compound, space group, functional, result
LaCoNi2, R3m, r2SCAN, states at the Fermi level 0.55 per eV per atom
NbRh6Sn, P4/mmm, r2SCAN, states at the Fermi level per eV per atom of its element (Nb 4d) 0.31; states at the Fermi level per eV per atom of its element (Rh 4d) 0.54; states at the Fermi level per eV per atom of its element (Sn 5s) 0.020; states at the Fermi level per eV per atom of its element (Sn 5p) 0.11
YPd2Pt3, P6/mmm, r2SCAN, formation energy -0.68 eV per atom
CaPtAl, Pnma, r2SCAN, nearest neighbours (Pt–Al) 2.57 Å; nearest neighbours (Ca–Pt) 2.97 Å
C10H12S4, P-1, r2SCAN+rVV10, calculated band gap 1.58 eV
La3IrIn3Si2, P-62m, r2SCAN, unscreened plasma energy of free electrons 2.41 eV; least unscreened plasma energy over polarisations 2.05 eV; lowest plasmon 13.05 eV; sunlight absorbed by an opaque piece 49 %; daylight through a 10 nm film 21 %; width of hyperbolic range 0.00 eV
CdSb2O4, C2/m, r2SCAN+rVV10, hole mass (along b) 0.59 m_e; hole mass (along c) 1.4 m_e; hole mass (normal to the bc plane) 18 m_e
Hf2NbGe, P4/mmm, r2SCAN, mean Bader basin volume (Hf) 16.4 Å³; mean Bader basin volume (Nb) 20.8 Å³; mean Bader basin volume (Ge) 22.2 Å³
Rb2TiTeSeS, C2/m, r2SCAN+rVV10, energy above hull 63 meV/atom; cohesive energy 3.84 eV/atom; density 3.60 g/cm³; formation energy with spin-orbit coupling -1.366 eV/atom
Nb3V2Mo, Cmmm, r2SCAN, resistivity times mean free path along worst axis 20.3 ×10⁻¹⁶ Ω m²
ordered Ta0.25Nb0.75Mn, P4/mmm, r2SCAN, elastic constant (C11) 467 GPa; elastic constant (C12) 123 GPa; elastic constant (C13) 123 GPa; elastic constant (C33) 469 GPa; elastic constant (C44) 82.7 GPa; elastic constant (C66) 83.6 GPa
Y3Cu4Ge2Si2, Immm, r2SCAN, elastic constant (C44) 66.8 GPa; elastic constant (C55) 77.3 GPa; elastic constant (C66) 91.4 GPa
AuTeSe, P3m1, r2SCAN+rVV10, colour CIELAB (L*) 94; colour CIELAB (a*) -1; colour CIELAB (b*) 6; colour CIELAB (C*) 6
Nb3Mn2Fe, P4/mmm, r2SCAN, interband ε2 (3 eV) 26; interband ε2 (5 eV) 16
RbBiCo2Cl8, R-3, HSE06, calculated least direct gap 4.09 eV; calculated band gap with spin-orbit coupling 3.48 eV
SrZnV(PO4)2, P-1, r2SCAN+U, elastic constant (C24) -12.3 GPa; elastic constant (C25) 5.6 GPa; elastic constant (C26) 11.6 GPa; elastic constant (C34) -0.4 GPa; elastic constant (C35) 3.8 GPa; elastic constant (C36) 5.0 GPa
CrIr, Cmmm, r2SCAN, "electrons per atom (filled shells, Cr 3d) 5.0; band centre from the Fermi level (filled shells, Cr 3d) -2.32 eV; electrons per atom (filled shells, Ir 5d) 7.9; band centre from the Fermi level (filled shells, Ir 5d) -3.45 eV"
MoRhPt6, C2/m, r2SCAN, states at the Fermi level per eV per atom of its element (Mo 4d) 0.83; states at the Fermi level per eV per atom of its element (Rh 4d) 1.54; states at the Fermi level per eV per atom of its element (Pt 5d) 0.57
Mg3(PO4)2·8H2O, C2/c, HSE06, calculated band gap 6.98 eV
K2HoYSe4, P2/m, r2SCAN+rVV10, "electrons per atom (filled shells, K 3p) 6.0; band centre from the valence band top (filled shells, K 3p) -13.17 eV; electrons per atom (filled shells, Ho 5d) 1.8; electrons per atom (filled shells, Y 4d) 1.7; electrons per atom (filled shells, Se 4p) 4.9; band centre from the valence band top (filled shells, Se 4p) -1.59 eV"
Ca2NiC2, C2/c, r2SCAN, nearest neighbours (C–C) 1.33 Å; nearest neighbours (Ni–C) 1.81 Å; nearest neighbours (Ca–C) 2.61 Å
Sr2MgPtO6, R-3, r2SCAN, reflectance (450 nm) 7 %; reflectance (550 nm) 6 %; reflectance (633 nm) 9 %; reflectance (650 nm) 11 %
Nd5Sb3, P63/mcm, r2SCAN+rVV10, bulk modulus 66 GPa
Ca2IrZnC, P4/mmm, r2SCAN, shear modulus 46.2 GPa; Young's modulus 116 GPa; Poisson ratio 0.26; density 5.85 g/cm³; hydrostatic bulk modulus 70.6 GPa; universal anisotropy index 3.6